Simulation summary

tetragonal Hf3 O10 Sr4 (space group No. 139) / r2SCAN meta-GGA / density 7.05 g/cm³ / energy above competing phases 30 meV/atom / cohesive energy 6.76 eV/atom
monoclinic Ag16 Hg8 Mo1 O32 Si7 (space group No. 3) / r2SCAN meta-GGA / volume 15 Å³ per atom
Co7SnSi16 (space group Fm-3m) / r2SCAN meta-GGA / energy of formation -0.2 eV per atom
cubic Bi3 O6 Y1 (space group No. 206) / r2SCAN meta-GGA / calculated band gap 2.9 eV
CaZn2N2 (space group P-3m1) / r2SCAN meta-GGA / electronic permittivity by r2SCAN 7.01
orthorhombic Cu1 Nb1 Si1 (space group No. 62), elements: metals / r2SCAN meta-GGA / energy of the cheapest swap of two unlike atoms 1.72 eV
orthorhombic Sc1 Si1 (space group No. 62) / r2SCAN meta-GGA / density 3.36 g/cm³ / energy above competing phases 6 meV/atom / cohesive energy 5.21 eV/atom / states at Fermi level 0.45 per eV per atom [expt.: Sc1 Si1 (Cmcm): density 3.363 g/cm³ (X-ray)]
Sb16Se21S3 (space group P-1), P on S's site / the study of a defect (r2SCAN+rVV10, against HSE06's band edges) / defect's formation energy in mid-gap, under the growth that favours it 0.58 eV
tetragonal Ga6 Y1 (space group No. 125) / r2SCAN meta-GGA / density 6.38 g/cm³ / energy above competing phases -7 meV/atom / cohesive energy 3.37 eV/atom / states at Fermi level 0.14 per eV per atom
trigonal Hf2 N1 Zr6 (space group No. 164), (10-11) slab / r2SCAN meta-GGA / surface energy 2.0 J/m²
orthorhombic Er3 Ga8 Rh3 (space group No. 71) / r2SCAN meta-GGA / volume 18 Å³ per atom
monoclinic Cu3 Na1 Sb2 (space group No. 12), (201) slab / r2SCAN meta-GGA / surface energy 0.4 J/m²